Calculations on the hexagonal B4 Hf3 N1(10-10) surface [P63/mmc, No. 194] with r2SCAN yield a surface energy of 3.00 J m⁻².
With r2SCAN, we obtain for the orthorhombic Ag1 F6 H4 N1 Zn2(210) surface [Pmn21, No. 31] a surface energy of 0.54 J m⁻².
Calculations on the hexagonal Cl1 K1 Xe34(11-21) surface [P-6m2, No. 187] with r²SCAN+rVV10 (remark: perhaps lowered by a distortion) yield a surface energy of 0.09 J m⁻².
With r2SCAN, we obtain for the tetragonal Hf1 Pt5 Si1(111) surface [P4/mmm, No. 123] a surface energy of 2.05 J m⁻².